DFT results

Task: estimate the r2SCAN+SOC result for the (110) facet of ZrAu2Al intermetallic [Fm-3m] (7.0 Å thick film).
Answer: work function 4.32 eV

Q: What does optPBE-vdW give for the (010) facet of zirconium cobalt germanide (ZrCoGe) [Pnma] (7.8 Å thick film)?
A: The work function is 4.40 eV.

Q: What does GGA-PBEsol give for a (100)-cut slab of CaZn2GaAl intermetallic (t_film ≈ 10 Å, surface ∥ parent {100}_tet)?
A: The work function is 3.98 eV.

Task: estimate the r²SCAN result for a (11-20)-oriented Zr3YC2S2 surface [P3m1] (5.2 Å thick film).
Answer: work function 3.07 eV

Q: What does HISS give for a (100)-cut slab of MnAl3 intermetallic (thickness ~9 Å, Ga replacing the outermost Al atoms) (remark: doubtful)?
A: The work function is 4.01 eV.

Task: estimate the TASK result for the (10-10) facet of NbAu2 intermetallic [P6/mmm] (16.0 Å thick film).
Answer: work function 5.03 eV

Q: What does r²SCAN give for the (110) facet of HfZr2Cu intermetallic [P4/mmm] (4.4 Å thick film)?
A: The work function is 3.94 eV.

Task: estimate the SCAN+rVV10 result for the (10-10) facet of magnesium yttrium nickel silicide (MgYNi2Si2) [P-3m1] (17.4 Å thick film).
Answer: work function 4.78 eV

Q: What does HSE give for the (100) surface of Fe2CoNi3 [Cmmm] (6.9 Å film)?
A: The work function is 4.37 eV.

Task: estimate the DFT-LDA result for the (001) facet of gold mercury sulfide (AuHgS) [C2/m] (19.4 Å thick film).
Answer: work function 5.09 eV

Task: estimate the HSE result for the (100) surface of Rh2Pt [I4/mmm] (8.1 Å film).
Answer: work function 4.78 eV

Q: What does HSE give for the (010) facet of Ta5Mo3 intermetallic [C2/m] (6.4 Å thick film)?
A: The work function is 3.92 eV.